1. BiSbTe3 in P2/m, Ni atom occupying a Bi lattice site, ordered phase of the alloy: r²SCAN+rVV10 with HSE06 band edges (remark: a charge may not be stable; a further charge may be stable; this method missed its lab check) lowest thermodynamically stable charge state -3 e